DFT results

r²SCAN+rVV10 with HSE06 band edges predicts that ZnSb2O6 (100) [P42/mnm] with a Co2Si (001) [Pnma] overlayer (remark: this method failed a lab check: a barrier's change between two metals on one substrate) has an electron barrier of -0.524 eV and a hole barrier of 3.34 eV.
r²SCAN+rVV10 with HSE06 band edges gives a film of SnS2 (0001) [P-3m1] on ZrSe2 (0001) [P-3m1] a valence offset (film less substrate) of -1.45 eV and a conduction offset (film less substrate) of -0.0171 eV.
r2SCAN meta-GGA gives Sc5HfN5 (C2/m, No. 12) a density of 5.71 g/cm³, an energy above competing phases of 28 meV/atom, a cohesive energy of 6.56 eV/atom and a states at Fermi level of 0.28 per eV per atom.
r²SCAN+rVV10 with HSE06 band edges gives a film of GaSb (110) [F-43m] on MgAl2C2 (0001) [P-3m1] a valence offset (film less substrate) of 0.917 eV and a conduction offset (film less substrate) of -0.995 eV.
r²SCAN+rVV10 with HSE06 band edges predicts that AlSb (110) [F-43m] with a Fe (110) [Im-3m] overlayer (remark: this method failed a lab check: a barrier's change between two metals on one substrate) has an electron barrier of 0.826 eV and a hole barrier of 0.728 eV.
r²SCAN+rVV10 with HSE06 band edges predicts that BAs (110) [F-43m] with a Hf (10-10) [P63/mmc] overlayer (remark: this method failed a lab check: a barrier's change between two metals on one substrate) has an electron barrier of 1.02 eV and a hole barrier of 0.737 eV.
r²SCAN+rVV10 gives Pm-3m SrTiO3(100) on Pa-3 RuS2(100) a work of separation of 1.01 J/m², a shortest distance across of 2.58 Å and an interface dipole of 0.584 eV.
r²SCAN+rVV10 gives Fm-3m NaBr(100) on I4/mmm Ba2ZrO4(001) a work of separation of 0.695 J/m², a shortest distance across of 2.48 Å and an interface dipole of 1.99 eV.
r²SCAN+rVV10 with HSE06 band edges predicts that ZnF2 (110) [P42/mnm] with an Au (100) [Fm-3m] overlayer (remark: this method failed a lab check: a barrier's change between two metals on one substrate) has an electron barrier of 1.33 eV and a hole barrier of 4.83 eV.
r²SCAN+rVV10 with HSE06 band edges predicts that BaZrO3 (110) [Pm-3m] with a Sn (100) [I41/amd] overlayer (remark: this method failed a lab check: a barrier's change between two metals on one substrate) has an electron barrier of 0.846 eV and a hole barrier of 3.83 eV.
HSE06 with spin–orbit coupling predicts that Al0.1875Ga0.8125N/Al0.5Ga0.5N on Al0.1875Ga0.8125N(0001) has an electron barrier from the first layer into the second of 0.361 eV, a computed first layer's gap of 3.60 eV and a computed second layer's gap of 4.20 eV.
r²SCAN+rVV10 gives Pmmn RuB2(110) on I4/mmm Ba2SnO4(001) (remark: this method failed a lab check: work of separation) a work of separation of 1.10 J/m².